Simulation summary

Within DFT (r2SCAN), Ca₃Mg₂Pd₃ (P6₃/mcm) is found to have an average volume per atom of 22.4 A^3/atom.

TaNbCo6 (Pmm2) was studied in DFT (r2SCAN), where its average volume per atom equals 12.4 A^3/atom.

BaMg₉Rh₂ (I4₁/amd) was studied in DFT (r2SCAN), where its average volume per atom equals 22.3 A^3/atom.

Within DFT (r2SCAN), Cd₃SnS₂F₆ (C2/m) is found to have an average volume per atom of 17.1 A^3/atom.

Within DFT (r2SCAN), RbIrO₄ (C2/c) is found to have an average volume per atom of 18.2 A^3/atom.

Within r²SCAN+rVV10, C₇H₁₂N₁₂O₄S (P1̄) is found to have an average volume per atom of 9.7 A^3/atom.

Within DFT (r2SCAN), ordered La₃In₀.₅Al₀.₅ (P4/mmm) is found to have an average volume per atom of 31.9 A^3/atom.

Within r²SCAN+rVV10, C₁₃H₁₀ClN₃OS (P1̄) is found to have an average volume per atom of 10.7 A^3/atom.

Within DFT (r2SCAN), BaAlSi (P6̄m2) is found to have an average volume per atom of 27.9 A^3/atom.

C₃₀H₂₄Cl₂CuN₄O₂ (P1̄) was studied in r²SCAN+rVV10, where its average volume per atom equals 10.2 A^3/atom.

Zr₃IrGa₃Ge₂ (P6̄2m) was studied in DFT (r2SCAN), where its average volume per atom equals 17.3 A^3/atom.

Within DFT (r2SCAN), YCo₂Al₁₀ (Cmcm) is found to have an average volume per atom of 15.2 A^3/atom.